Computed values

formula  case  theory  remark  increase in Gibbs energy at 25 °C across the pair of points setting the barrier in ωB97M-V [kJ mol⁻¹]
the aqueous cleavage of the Ge-Si bond of GeH3-SiH3 (a cluster model of SiGe) by water (helped by H3PO4)  3 further explicit waters, etchant at 1 mol/L, direct path with no adduct  B3LYP-D4/C-PCM  this method missed its lab check; ωB97M-V's barriers for Ge and SiGe are far above those from measured etch rates  195.0
reaction of HF<sub>2</sub>⁻ with the SiGe oxide model cluster Ge(OH)<sub>3</sub>-OSiH<sub>3</sub> in water that breaks the Ge–O bond  associative attack at 1 molar etchant, with 6 more water molecules included explicitly  B3LYP-D4/C-PCM  this method missed its lab check  30.1
Mo-O hydrolysis step in acidic wet etching of MoO<sub>3</sub> (modeled by the MoO<sub>2</sub>(OH)-OMoO<sub>2</sub>OH cluster) with aqueous H<sub>3</sub>O⁺  no additional explicit H2O molecules, 1 mol/L etchant, hydrolytic route  B3LYP-D4/C-PCM  this method missed its lab check; rough, as its top isn't a saddle; the metal has fewer neighbors than in many solids, so may react far more easily than its film; the metal may hold too few waters; with so few waters the barrier may be far off; ωB97M-V's barriers on metals are below measured ones; forms with a further bridge, which can be much lower, were left out  41.5
wet chemical oxidation of the Zn-Se bond in ZnSe (cluster model Zn(OH)(H<sub>2</sub>O)<sub>2</sub>-SeH) by aqueous H<sub>2</sub>O<sub>2</sub>  stepwise oxidative pathway, 1 M etchant, 3 added explicit waters  B3LYP-D4/C-PCM  this method missed its lab check; the metal has fewer neighbors than in many solids, so may react far more easily than its film; the metal may hold too few waters; ωB97M-V's barriers on metals are below measured ones  87.5
the aqueous cleavage of the Si-O bond of Si(OH)3-OB(OH)3⁻ (a cluster model of borosilicate glass) by HF with HCl  3 further explicit waters, etchant at 1 mol/L, its parts already together, associative path  B3LYP-D4/C-PCM  this method missed its lab check  59.4
Ge–Si bond cleavage in GeH<sub>2</sub>F-SiH<sub>3</sub> (a cluster model of SiGe) by F⁻ in aqueous solution  3 additional explicit water molecules, 1 M etchant, direct pathway without adduct formation  B3LYP-D4/C-PCM  this method missed its lab check; ωB97M-V's barriers for Ge and SiGe are far above those from measured etch rates  167.6
H<sub>3</sub>O⁺-promoted hydrolysis of the Si–N bond of the Si3N4 model cluster Si(NH<sub>2</sub>)<sub>2</sub>(OH)-NHSiH<sub>3</sub> in water  A-type (associative) path, +1 explicit H2O, 1 M etchant  B3LYP-D4/C-PCM  this method missed its lab check; probably overstates the barrier, as another protonated group would leave first; with so few waters the barrier may be far off; ωB97M-V's Si-N barriers are far below those from measured etch rates  89.3
wet-etch step in which water cleaves the Ge-O bond of GeF<sub>3</sub>-OSi(OH)<sub>3</sub> (cluster model of Ge silicate)  pure water, 3 explicit water molecules added, via the associative pathway  B3LYP-D4/C-PCM  this method missed its lab check  45.3